Computed values

MACE-MPA-0 (machine-learned potential) predicts that WMo7Ir5Pt3 [Pm] has a lowest optical phonon at the zone centre (negative if imaginary) of 68.73 cm⁻¹.

r2SCAN+rVV10 gives ordered PbZr$_{0.5}$Ti$_{0.5}$O$_3$ [P4/mmm, No. 123] a lowest optical phonon at the zone centre (negative if imaginary) of -187.2 cm⁻¹.

rigid-ion Morse (force field) predicts that ordered Ca$_{0.5}$Sr$_{0.5}$GeO$_3$ [P4/mmm, No. 123] has a lowest optical phonon at the zone centre (negative if imaginary) of 144.5 cm⁻¹.

GFN1-xTB (tight binding) predicts that a sheet of C (+3.2% biaxial strain in its plane) has a lowest optical phonon at the zone centre (negative if imaginary) of 793.8 cm⁻¹.

GGA-PBEsol predicts that ordered TaAs$_{1.5}$P$_{0.5}$ [Cm, No. 8] (-1% axial strain in the [001] direction) has a lowest optical phonon at the zone centre (negative if imaginary) of 125.4 cm⁻¹.

GFN1-xTB (tight binding) predicts that 4H-germanium has a lowest optical phonon at the zone centre (negative if imaginary) of 41.93 cm⁻¹.

GGA-PBE predicts that MgCdSSe [P3m1] (on the lattice of MgZnSSe) has a lowest optical phonon at the zone centre (negative if imaginary) of 34.50 cm⁻¹.

PET-MAD-S 1.6 (machine-learned potential) predicts that PbCdSeTe [R3m] has a lowest optical phonon at the zone centre (negative if imaginary) of 52.61 cm⁻¹.

GGA-PBE gives a two-dimensional structure of Sb$_2$SeTe$_2$ (in-plane ε$_{xx}$ = ε$_{yy}$ = +0.5%) a lowest optical phonon at the zone centre (negative if imaginary) of 45.65 cm⁻¹.

SevenNet-0 (machine-learned potential) predicts that Ag$_5$AsInO$_6$ [P312, No. 149] has a lowest optical phonon at the zone centre (negative if imaginary) of 11.14 cm⁻¹.

PBE+D3(BJ) gives ordered In$_{0.5}$Al$_{0.5}$P$_{0.5}$As$_{0.5}$ [R3m, No. 160] a lowest optical phonon at the zone centre (negative if imaginary) of 66.14 cm⁻¹.

PET-OMAD-S (machine-learned potential) gives a two-dimensional structure of GaS (gallium(II) sulfide) (cell parameters taken from GaSe) a lowest optical phonon at the zone centre (negative if imaginary) of 68.53 cm⁻¹.

SevenNet-0 (machine-learned potential) gives ordered Sn$_{0.125}$Ge$_{0.125}$Si$_{0.75}$ [R3m, No. 160] ((0001) biaxial strain, ε = +1.2%) a lowest optical phonon at the zone centre (negative if imaginary) of 106.4 cm⁻¹.

GFN1-xTB (tight binding) predicts that BP (boron phosphide) [P$\bar{6}$m2, No. 187] (+2% (0001) biaxial strain, out-of-plane dimension fixed) has a lowest optical phonon at the zone centre (negative if imaginary) of -238.1 cm⁻¹.

GGA-PBE gives ordered Sc$_{0.5}$Al$_{0.5}$N [R$\bar{3}$m, No. 166] a lowest optical phonon at the zone centre (negative if imaginary) of 205.2 cm⁻¹ and a mean electronic relative permittivity of 8.032.

SevenNet-0 (machine-learned potential) predicts that Fe$_2$Ni$_5$Pt [Pmmm, No. 47] has a lowest optical phonon at the zone centre (negative if imaginary) of 82.11 cm⁻¹.

r²SCAN predicts that ZnGeTi2O6 [R3] has a lowest optical phonon at the zone centre (negative if imaginary) of 66.45 cm⁻¹.

PBE+D3(BJ) gives GaAlAsSb [R3m] a lowest optical phonon at the zone centre (negative if imaginary) of 52.14 cm⁻¹.

EAM (force field) predicts that Fe$_3$Pd$_2$ [R$\bar{3}$m, No. 166] has a lowest optical phonon at the zone centre (negative if imaginary) of 56.24 cm⁻¹.

GGA-PBEsol predicts that ω-titanium has a lowest optical phonon at the zone centre (negative if imaginary) of 133.9 cm⁻¹.

LDA gives CdZnS2 [P-6m2] a lowest optical phonon at the zone centre (negative if imaginary) of -26.57 cm⁻¹.

LDA gives a two-dimensional structure of P (phosphorus) a lowest optical phonon at the zone centre (negative if imaginary) of 436.2 cm⁻¹.

PET-OMat-S (machine-learned potential) predicts that ordered GeSe$_{0.5}$S$_{0.5}$ [P4/mmm, No. 123] has a lowest optical phonon at the zone centre (negative if imaginary) of -140.5 cm⁻¹.

r²SCAN predicts that Ta$_2$Ti [Fd$\bar{3}$m, No. 227] (remark: doubtful) has a lowest optical phonon at the zone centre (negative if imaginary) of -33.61 cm⁻¹.